According to r2SCAN, BaPdAl [#198] has an orbital-resolved DOS at EF for Ba 5d (eV⁻¹ per Ba atom) of 0.63, an orbital-resolved DOS at EF for Pd 4d (eV⁻¹ per Pd atom) of 0.17 and an orbital-resolved DOS at EF for Al 3p (eV⁻¹ per Al atom) of 0.87.
At the r2SCAN level, Ca3Cu4Sn4 [Immm] shows an orbital-resolved DOS at EF for Ca 3d (eV⁻¹ per Ca atom) of 0.39, an orbital-resolved DOS at EF for Cu 3d (eV⁻¹ per Cu atom) of 0.15, an orbital-resolved DOS at EF for Sn 5s (eV⁻¹ per Sn atom) of 0.023 and an orbital-resolved DOS at EF for Sn 5p (eV⁻¹ per Sn atom) of 0.69.
At the r2SCAN level, VRh₆Pt₅ [#65] shows an orbital-resolved DOS at EF for V 3d (eV⁻¹ per V atom) of 0.60, an orbital-resolved DOS at EF for Rh 4d (eV⁻¹ per Rh atom) of 1.17 and an orbital-resolved DOS at EF for Pt 5d (eV⁻¹ per Pt atom) of 0.72.
At the r2SCAN level, TaVRh₂ [#123] shows an orbital-resolved DOS at EF for Ta 5d (eV⁻¹ per Ta atom) of 0.53, an orbital-resolved DOS at EF for V 3d (eV⁻¹ per V atom) of 0.83 and an orbital-resolved DOS at EF for Rh 4d (eV⁻¹ per Rh atom) of 0.25.
At the r2SCAN level, Pd₇As [#225] shows an orbital-resolved DOS at EF for Pd 4d (eV⁻¹ per Pd atom) of 1.32, an orbital-resolved DOS at EF for As 4s (eV⁻¹ per As atom) of 0.064 and an orbital-resolved DOS at EF for As 4p (eV⁻¹ per As atom) of 0.45.
According to r2SCAN, Ni₃Bi₂Se₂ [#166] has an orbital-resolved DOS at EF for Ni 3d (eV⁻¹ per Ni atom) of 0.43, an orbital-resolved DOS at EF for Bi 6s (eV⁻¹ per Bi atom) of 0.016, an orbital-resolved DOS at EF for Bi 6p (eV⁻¹ per Bi atom) of 0.55 and an orbital-resolved DOS at EF for Se 4p (eV⁻¹ per Se atom) of 0.18.
At the r2SCAN level, HfNiP [P-6m2] shows an orbital-resolved DOS at EF for Hf 5d (eV⁻¹ per Hf atom) of 0.97, an orbital-resolved DOS at EF for Ni 3d (eV⁻¹ per Ni atom) of 0.44 and an orbital-resolved DOS at EF for P 3p (eV⁻¹ per P atom) of 0.081.
At the r2SCAN+rVV10 level, CaScBi [#129] shows an orbital-resolved DOS at EF for Ca 3d (eV⁻¹ per Ca atom) of 0.40, an orbital-resolved DOS at EF for Sc 3d (eV⁻¹ per Sc atom) of 1.23, an orbital-resolved DOS at EF for Bi 6s (eV⁻¹ per Bi atom) of 0.007 and an orbital-resolved DOS at EF for Bi 6p (eV⁻¹ per Bi atom) of 0.089.